| Compound | Symmetry | System | Theory | Remark | Result |
|---|---|---|---|---|---|
| La$_2$Lu$_4$CuAg | I4mm | - | AM05 | doubtful: it includes the strain energy of another functional's geometry | formation energy per atom -0.03 eV/atom |
| Sr5SSe4 | I4/mmm | at 3 GPa | r2SCAN meta-GGA | - | lattice parameter a 4.323 Å; c 30.54 Å; theoretical density 4.574 g/cm³; average nearest-neighbor distance ⟨d$_{NN}$⟩ 3.029 Å; shortest S–neighbor distance in the first coordination shell 2.988 Å; distance from sulfur to the furthest atom in its first coordination sphere 3.057 Å |
| ZrTiSi | Ima2 | - | HSE06 hybrid DFT | doubtful: it includes the strain energy of another functional's geometry | formation energy per atom -0.76 eV/atom |
| SrAlGaS4 | I222 | - | r2SCAN meta-GGA | - | highest phonon frequency at q = 0 for the cell used in the calculation 476.2 1/cm; mixing energy relative to SrAl$_2$S$_4$ and SrGa$_2$S$_4$ in the I422 structure 1.291 meV atom⁻¹ |